First-principles data

Crystal  Symmetry  Method  Shear modulus (Hill average) [GPa]  Young's modulus (Hill average) [GPa]  Poisson's ratio (Hill average)  Longitudinal speed of sound in a polycrystal [km/s]  Transverse speed of sound in a polycrystal [km/s]  Elastic Debye temperature [K]
HgPb₃S₂Se₂  Pmm2  PET-OMAD-S (machine-learned potential)  19.82  53.04  0.338  3.096  1.531  173.5